Within r²SCAN, Cs2Mg2KTlTe4 [No. 8] is found to have a compression modulus of 13 GPa.

Within MACE-MPA-0 (machine-learned potential), ordered CuNiZn2Si0.5Ge0.5 [No. 10] is found to have a V/N of 14 Å³ per atom.

Te4O6ClF3 [No. 1] was studied in HSE06+D3, where its V/N equals 17 Å³ per atom.

Within PET-OMat-S (machine-learned potential), Co3PdNi2 [P-6m2] is found to have a G_Hill of 82.85 GPa, a Young's modulus (Voigt–Reuss–Hill average) of 215.3 GPa, an elastic stiffness constant C11 of 307.7 GPa, an elastic stiffness constant C12 of 137.5 GPa, an elastic stiffness constant C13 of 99.83 GPa and an elastic stiffness constant C33 of 320.2 GPa.

Within HSE, BeAg2GeS4 [I-4] is found to have a unit-cell parameter a of 5.674 Å and a lattice constant c of 9.878 Å.

Within HSE, Y3NiIn5 [P-62m] (remark: doubtful: it includes the strain energy of another functional's geometry) is found to have a formation energy per atom of -0.6 eV per atom.

Within GGA-PBEsol, the (11-20) face of YAlCO [No. 186] (8.6-Å-thick slab) is found to have a conduction band minimum below the vacuum level of 2.3 eV.

Nb3Mo2CrC6 [No. 12] was studied in PET-OMat-S (machine-learned potential), where its formation energy per atom equals 0.0 eV per atom.

Within r2SCAN+D3(BJ), substitutional vanadium on the tantalum site (site 2 of 2) in 4Hb-tantalum(IV) selenide [No. 194] (6.25% V doping) (remark: doubtful) is found to have a total spin magnetic moment of the cell of 5.728 μB.

Within EAM (force field), W5TaMo3 [No. 44] is found to have a compression modulus of 279 GPa.

ordered AlP0.75As0.25 [No. 25] was studied in SG4, where its theoretical largest eigenvalue gap in the neighborhood of the Fermi level equals 1.103 eV and its theoretical HOMO-LUMO energy gap ΔE_HL equals 1.103 eV.

The (110) face of SnGe2Se2Te [No. 36] (17.1-Å-thick slab) was studied in HSE, where its theoretical smallest valence-to-conduction band gap at the same k-point equals 1.224 eV.

The (110) face of MnCo5Ga4 [No. 123] (8.0-Å-thick slab) was studied in HSE, where its magnetic moment equals 1.1 Bohr magnetons per atom.

Within DFT-LDA, RuPtNi2Al4 [No. 123] is found to have a mean density of states in a window of roughly ±0.4 eV centred on E_F of 0.388 states/eV per atom.

IrNiO4 [No. 109] was studied in r²SCAN (remark: doubtful), where its lowest optical-branch frequency at the BZ center (negative for an imaginary mode) equals 144.7 1/cm.

Na substituting for Pb (next to 3 Se and 3 Te) in Pb4SSe2Te [R3m] (1 in 16) was studied in PET-MAD-S 1.6 (machine-learned potential), where its ΔE_sub equals -1.2 eV.

Within vdW-DF3-opt1, the (110) surface of V8Au [I4/mmm] (6.3 Å film) is found to have a work function of 4.8 eV.

Within r2SCAN+rVV10, a nanosheet of FeCoTe4 [No. 10] (2 monolayers) is found to have a magnetic moment of 0.3 Bohr magnetons per atom.

Cd3HgMg2O6 [No. 1] was studied in GGA-PBEsol, where its directionally averaged hole effective mass (harmonic mean) equals 0.464 mₑ and its mixing energy relative to Hg2MgO3 and Cd2MgO3 in the Cmc21 structure equals -1.024 meV atom⁻¹.

Within HSE, substitutional tantalum on the yttrium site (Ta_{Y}) (next to 3 As, 2 Bi and 1 Se) in Y4BiAs2Se [No. 10] (1 in every 16 substituted) is found to have a ΔE_sub of 3.9 eV.

The (11-20) surface of KTiS2 [R3m] (5.3 Å film) was studied in TM (remark: doubtful: it includes the strain energy of another functional's geometry), where its surface formation energy equals 0.5 J/m2.

The (100) face of MnPdP [No. 129] (7.3-Å-thick slab) was studied in HSE12s (remark: doubtful: it includes the strain energy of another functional's geometry), where its surface formation energy equals -0.2 J/m2.

The (100) face of ScZrTi2P2 [No. 107] (7.3-Å-thick slab) was studied in HSE, where its mean density of states in a window of roughly ±0.2 eV centred on E_F equals 0.608 states/eV per atom.

K5AuO2Te [No. 123] was studied in PBEsol+D3(BJ), where its directionally averaged hole effective mass (harmonic mean) equals 1.696 mₑ.